Calculated properties

Ta2NbRu3 (space group Pmma); r²SCAN, from the Fermi surface; average plasma frequency ωp: 4.30 eV
Ag2CuTaTe4 (space group P-42m), (110) facet; r²SCAN; E_surf: 0.4 J m⁻²